DFT results

## Al₇BN₈ in Cm, Mn dopant on an Al site (Mn_Al), chemically ordered alloy, 4b site, 4 N neighbors, mean bond length 1.90 Å
HSE06 hybrid DFT results
d_min(Mn–N), q = -1: 2.02 angstrom
manganese displacement from the lattice site in the -1 charge state: 0.06 angstrom
d_min(Mn–N), q = -2: 2.06 angstrom
manganese displacement from the lattice site in the -2 charge state: 0.25 angstrom